Simulation summary

Re$_3$B (#63) | DFT-r2SCAN (remark: not checked against measurements; the phonons aren't converged; the lattice has imaginary phonons at 295 K in one or more functionals) | ρ₀λ product along a (constant mean free path approximation) 7.24 ×10⁻¹⁶ Ω m² | product of bulk resistivity and electron mean free path for current along b, with constant mean free path 15.9 ×10⁻¹⁶ Ω m² | ρ₀λ product along c (constant mean free path approximation) 8.29 ×10⁻¹⁶ Ω m² | (ρ₀λ)_avg, average over transport directions, constant mean free path 9.33 ×10⁻¹⁶ Ω m²